Computed values

MgTi4C3N2 (R-3m) was studied in r2SCAN, where its magnetic moment equals 0.00 μ_B/atom.
Within r2SCAN, ScMg5 (Cmmm) is found to have a magnetic moment of 0.00 μ_B/atom.
Rh3As2Se4 (Pbca) was studied in r2SCAN, where its magnetic moment equals 0.00 μ_B/atom.
Within vdW-DF3-opt2, Ga(OH)2F (C2) is found to have a magnetic moment of 0.00 μ_B/atom.
Within r2SCAN, CuAl2-type Ta2Ni is found to have a magnetic moment of 0.00 μ_B/atom.
Zn4NiS5 (I-4) was studied in HSE06, where its magnetic moment equals 0.00 μ_B/atom.
Ta3Co3Sb4 (I-43d) was studied in r2SCAN+rVV10, where its magnetic moment equals 0.00 μ_B/atom.
Within r2SCAN, Ni3Pt2Be4 (I4/mmm) (remark: the magnetic order is undecided) is found to have a magnetic moment of 0.03 μ_B/atom.